Simulation summary

Compound, Symmetry, System, experimental value, Theory, Remark, Result
Ti3IrRh2, "P4/mmm, No. 123", "vanadium substitutional on titanium (next to 8 Rh and 4 Ti), substitution level 1/12", -, r²SCAN, -, DOS within ~0.4 eV of E_F 0.894 states/eV per atom; spin polarization ratio near the Fermi energy 5.47 %; largest atomic spin magnetic moment 1.947 Bohr magnetons
K6H4ClF, "C2/m, No. 12", -, -, HSE, -, Debye temperature from elastic constants 288.2 K
rubidium cobalt fluoride, "P4/mmm, No. 123", -, "RbCoF3 (phase not stated): ordered moment 3 μB (for Co, 4.2 K)", GGA-PBEsol, -, DOS within ~0.4 eV of E_F 0.701 states/eV per atom; largest atomic spin magnetic moment 2.592 Bohr magnetons
LiNi2P2, I4/mmm, "neutral P vacancy, 25-atom cell, from the pure elements", -, GGA-PBEsol, -, formation energy 2.69 eV
In8TeS2Se5, "Pm, No. 6", -, -, HISS, -, calculated band-gap energy 1.63 eV
NaAgGaAlO4, "I-4, No. 82", -, -, GGA-PBEsol, -, CBM effective mass 0.33 m_e
Nb2Fe3Co, "R-3m, No. 166", "platinum substitutional on cobalt, substitution level 1/4", -, HSE, -, energy of substitution -1.21 eV
Ti3Co, "C2/m, No. 12", -, -, GGA-PBEsol, -, DOS within ~0.4 eV of E_F 1.227 states/eV per atom
Hf3PtAl3Ge2, "P-62m, No. 189", "(10-10)-oriented surface, 11.7 Å thick layer", -, r²SCAN, -, surface energy per unit area 1.35 J m⁻²
Si2Se, -, "bismuth substitutional on selenium in a sheet, substitution level 1/16", -, HSE, doubtful, E_vac − E_VBM 5.06 eV
Mg2Zn5Hg3S6Se4, "C2, No. 5", -, -, HSE, -, formation energy per atom -0.80 eV/atom
BaLaNO, "Pca21, No. 29", "(010)-oriented surface, 8.6 Å thick layer", -, vdW-DF-cx, -, E_vac − E_VBM 1.10 eV
Zr3Se2, I4/mmm, -, -, TASK, -, DOS within ~0.2 eV of E_F 0.267 states/eV per atom
ScIn2AlN4, "P3m1, No. 156", -, -, DFT-LDA, -, calculated maximum gap around the Fermi energy 1.074 eV; calculated energy of the lowest unoccupied state relative to the highest occupied state 1.074 eV
NiMoF6, "R-3, No. 148", "neutral interstitial hydrogen, 32-atom supercell", -, GGA-PBEsol, -, cell spin magnetic moment 1 Bohr magnetons
TiMo3Te8, "Pmm2, No. 25", "antimony substitutional on tellurium (site 3 of 4), substitution level 1/16", -, r2SCAN+rVV10, -, energy of substitution 1.25 eV